First-principles data

We ran r2SCAN meta-GGA on the (110) surface of TiAl7 (space group Fm-3m) and found that its vacuum work function is 4.05 eV.
We ran r2SCAN meta-GGA on a (102) slab of yttrium tantalum nitride (YTaN2) (space group #62) and found that its vacuum work function is 2.50 eV.
When the (0001) surface of WAlGe (space group P3212) is calculated with r2SCAN meta-GGA, the vacuum work function is 4.38 eV.
When the (100) surface of CaCoSi2 (space group P21/m) (no spin) is calculated with r2SCAN meta-GGA, the vacuum work function is 2.55 eV.
When the (0001) surface of Ti2O2N (space group R-3m) is calculated with r2SCAN meta-GGA, the vacuum work function is 5.60 eV.
We ran r2SCAN+rVV10 on intermetallic RhCuAl2(221) (space group #67) and found that its vacuum work function is 4.61 eV.
When a (100) slab of silver copper zinc oxide (AgCu4ZnO8) (space group #12) is calculated with r2SCAN meta-GGA, the vacuum work function is 6.36 eV.
When the (310) surface of La3BSb (space group Pm-3m) is calculated with r2SCAN meta-GGA, the vacuum work function is 2.51 eV.